Calculated properties

formula  space group  case  theory  remark  result
Al₄BaHf  No. 216  -  WC  -  near-Fermi-level density of states (DOS, window half-width ≈ 0.4 eV) 0.604 states/eV per atom
Ga4PAsSb2  Cm  (010) surface, 6.2 Å film  PBEsol  -  average nearest-neighbor distance 2.449 Å; film thickness (nucleus to nucleus) 4.819 Å; shortest interatomic distance 2.321 Å
InCu3O2  R-3m  -  r2SCAN  -  formation enthalpy -0.51 eV/atom
GaIn₂Sb₃(100) surface  No. 44  4.5 Å film  HSE06  -  conduction band minimum below the vacuum level 3.55 eV
silicon dioxide (SiO₂)  -  thin (0001)-oriented layer, about 9 Å thick  PBE  -  computed band gap Eg 3.80 eV
TaWMo2S8  P-6m2  -  LDA  doubtful  near-Fermi-level density of states (DOS, window half-width ≈ 0.4 eV) 0.176 states/eV per atom
AuCu₅  -  thin (001)-oriented layer, about 13 Å thick ({111} on the underlying cubic axes), with Mg for the outermost Cu  LDA  -  near-Fermi-level density of states (DOS, window half-width ≈ 0.2 eV) 0.353 states/eV per atom
BaPPt  No. 198  point defect Se_P, 1 in 16  LDA  -  lattice parameter along the a axis 6.469 Å; average bond length at the dopant site (3 nearest neighbors) 2.528 Å; per-atom volume change ΔV/V0 0.722 %
Al₃As₆B₂Ga  No. 8  -  r2SCAN+rVV10  doubtful: it includes the strain energy of another functional's geometry  formation enthalpy -0.24 eV/atom
AlB2-type Al₂Th(11-20) surface  -  6.6 Å film  r2SCAN  -  γ_surf 1.56 J/m²
CsRbSe₃  No. 36  -  PBEsol  -  mean atomic volume 34.3 A^3/atom
PtO2  P63mc  sheet, 1 layer  PBE0@PBE  -  ionization energy 8.62 eV
AgGa₂LiS₄  No. 42  -  PBEsol  -  mean atomic volume 20.5 A^3/atom
CoCuGeSi  Pmn21  (010) surface, 5.6 Å film  PBE  -  computed band gap Eg 0.00 eV
ScAlN2  R-3m  (11-20) surface, 6.1 Å film  PBE  -  conduction band minimum below the vacuum level 2.54 eV
Al₃Cu₄Ru₃  No. 6  point defect Pd_Cu (next to 2 Al, 5 Cu and 5 Ru), 12.5% Pd  PBEsol  -  near-Fermi-level density of states (DOS, window half-width ≈ 0.4 eV) 0.604 states/eV per atom